Computed values

RbZn2(HPO4)(PO4) in #2, rubidium vacancy defect
functional: r²SCAN with HSE06 band edges
remark: further charges may be stable
no. of unpaired electrons for defect charge 0: 1
no. of unpaired electrons for defect charge -1: 0.00

RbLiHfS3 in Cmcm, interstitial S
functional: r²SCAN with HSE06 band edges
no. of unpaired electrons for defect charge +2: 0.00
no. of unpaired electrons for defect charge +1: 1
no. of unpaired electrons for defect charge 0: 0.00
no. of unpaired electrons for defect charge -1: 1
no. of unpaired electrons for defect charge -2: 0.00

hexagonal Li2O2, lithium vacancy defect, 2c site (1/3, 2/3, 0.25)
functional: r²SCAN with HSE06 band edges
remark: further charges may be stable
no. of unpaired electrons for defect charge 0: 1
no. of unpaired electrons for defect charge -1: 0.00

CaSc2O4 in #63, calcium vacancy defect
functional: r²SCAN with HSE06 band edges
no. of unpaired electrons for defect charge +4: 0.00
no. of unpaired electrons for defect charge +2: 0.00
no. of unpaired electrons for defect charge +1: 1
no. of unpaired electrons for defect charge 0: 0.00
no. of unpaired electrons for defect charge -1: 1
no. of unpaired electrons for defect charge -2: 0.00

CaAl2O(BO3)2 in #167, oxygen vacancy defect, Wyckoff site 6a, x = 0, y = 0, z = 0.25
functional: r²SCAN with HSE06 band edges
remark: further charges may be stable
no. of unpaired electrons for defect charge +2: 0.00
no. of unpaired electrons for defect charge +1: 1
no. of unpaired electrons for defect charge 0: 0.00

MoTe2 in #187, fluorine incorporated on the tellurium sublattice, Wyckoff position 2h (1/3, 2/3, 0.08)
functional: r²SCAN+rVV10 with HSE06 band edges
no. of unpaired electrons for defect charge +1: 0.00
no. of unpaired electrons for defect charge 0: 1

Ta2O3(TeO3)2 in #14, antisite tantalum on the tellurium sublattice, atomic position 4e: 0.46, 0.06, 0.83
functional: r²SCAN with HSE06 band edges
no. of unpaired electrons for defect charge +1: 0.00
no. of unpaired electrons for defect charge 0: 1
no. of unpaired electrons for defect charge -1: 0.00
no. of unpaired electrons for defect charge -2: 1
no. of unpaired electrons for defect charge -3: 0.00

MoSeS in #187, manganese incorporated on the molybdenum sublattice, 1d position, fractional coordinates 1/3, 2/3, 0.5
functional: r²SCAN+rVV10 with HSE06 band edges
no. of unpaired electrons for defect charge +1: 0.00
no. of unpaired electrons for defect charge 0: 1

RbH2PO2 in Pnma, H vacancy, site 4c at -0.02 0.25 0.55
functional: r²SCAN with HSE06 band edges
remark: From another starting structure this defect rearranged the whole cell, so a lower form exists, its energies are upper limits, and its levels may be wrong
no. of unpaired electrons for defect charge +1: 0.00
no. of unpaired electrons for defect charge 0: 1
no. of unpaired electrons for defect charge -1: 0.00

La2Si2O7 in C2/m, Zr on La's site
functional: r²SCAN with HSE06 band edges
remark: further charges may be stable
no. of unpaired electrons for defect charge +1: 0.00
no. of unpaired electrons for defect charge 0: 1

Y2ZnS4 in #62, antisite zinc on the sulfur sublattice, on the 8d position, fractional coordinates 0.17, 0.52, 0.25
functional: r²SCAN with HSE06 band edges
remark: further charges may be stable
no. of unpaired electrons for defect charge +4: 0.00
no. of unpaired electrons for defect charge +2: 0.00
no. of unpaired electrons for defect charge 0: 0.00
no. of unpaired electrons for defect charge -1: 1

TiGeO4 in #65, fluorine incorporated on the oxygen sublattice, 4h site at (0.2, 0, 0.5)
functional: r²SCAN with HSE06 band edges
remark: further charges may be stable
no. of unpaired electrons for defect charge +1: 0.00
no. of unpaired electrons for defect charge 0: 1

clinoenstatite (MgSiO3) in #14, nickel incorporated on the magnesium sublattice, atomic position 4e: 0.25, 0.65, 0.47
functional: r²SCAN with HSE06 band edges
remark: further charges may be stable
no. of unpaired electrons for defect charge +2: 0.00
no. of unpaired electrons for defect charge +1: 1
no. of unpaired electrons for defect charge 0: 2
no. of unpaired electrons for defect charge -2: 0.00

Mg4SnSe6 in #9, nitrogen incorporated on the selenium sublattice, Wyckoff site 4a, x = 0.34, y = 0.22, z = 0.54
functional: r²SCAN+rVV10 with HSE06 band edges
no. of unpaired electrons for defect charge +1: 0.00
no. of unpaired electrons for defect charge 0: 1
no. of unpaired electrons for defect charge -1: 0.00

Mg2SiO4 in #164, antisite silicon on the magnesium sublattice, 3f site at (0.5, 0, 0.5)
functional: r²SCAN with HSE06 band edges
no. of unpaired electrons for defect charge +2: 0.00
no. of unpaired electrons for defect charge +1: 1
no. of unpaired electrons for defect charge 0: 0.00

MgHgO2 in R-3m, interstitial H
functional: r²SCAN with HSE06 band edges
remark: further charges may be stable
no. of unpaired electrons for defect charge +1: 0.00
no. of unpaired electrons for defect charge 0: 1